InAlP2 (P-4m2) with 3.12% Si substitution for P (6.8×10²⁰ cm⁻³), ordered alloy, periodic dopants in charge state q = 0, undoped lattice parameters from r2SCAN, w/o SOC
functional: HSE06 on r2SCAN geometries
remark: not checked against measurements; the valence band edge is ill-defined
calculated mean energy of the minority-spin impurity band in the gap (above the valence band edge): 0.60 eV
calculated bottom of the minority-spin impurity band in the gap (above the valence band edge): 0.44 eV
calculated top of the minority-spin impurity band in the gap (above the valence band edge): 0.80 eV
filling of the minority-spin impurity band in the gap: 0.0 %
share on Si of the minority-spin impurity band in the gap: 20 %
share on Si's neighbors of the minority-spin impurity band in the gap: 28 %